Calculated properties

AlRu12Si3 (P4/mmm, no. 123) was studied in HSE12, where its density of states within about 0.4 eV of the Fermi energy equals 0.907 states/eV per atom. Co5Cu7 (Cmmm) was studied in HSE06 (remark: doubtful), where its formation energy equals -0.01 eV atom⁻¹. double perovskite Sr2AlTaO6 (Fm-3m) (+1.5% biaxial strain in the (110) plane) was studied in GGA-PBEsol, where its effective mass of electrons equals 0.78 m0. NiCo3Zr2Si4 (C222, no. 21) was studied in SevenNet-l3i5 (machine-learned potential), where its mean atomic volume equals 13.6 Å3/atom. Within r²SCAN, Hf2S (P6_3/mmc, no. 194) (remark: doubtful) is found to have a density of states within about 0.2 eV of the Fermi energy of 0.423 states/eV per atom. InCs2Cl5 (P4/mmm, no. 123) was studied in GGA-PBEsol, where its mean atomic volume equals 34.6 Å3/atom. SnMgKRbTe4 (I222, no. 23) was studied in r²SCAN, where its mean atomic volume equals 36.1 Å3/atom. InAuGeSe2S2 (C2, no. 5) (uniaxial [100] strain of +0.8%) was studied in GGA-PBEsol, where its effective mass of electrons equals 0.10 m0.